Simulation summary

| Formula | Theory | Remark | W_sep (work of separation) [J/m²] |
|---|---|---|---|
| Σ3 (110)/(114) ATGB with a [1-10] tilt axis in bcc-Mo | r2SCAN | not checked against measurements | 4.64 |
| asymmetric Σ3 (331)/(5 5 11) [1-10] tilt boundary in diamond-cubic silicon | r2SCAN | not checked against measurements; may not be converged | 2.97 |
| Σ5 (310)[001] symmetric tilt grain boundary in CsCl-type NiAl | RPBE | not checked against measurements | 2.84 |
| Σ21 (111) twist grain boundary in fcc Rh | r2SCAN | not checked against measurements | 3.87 |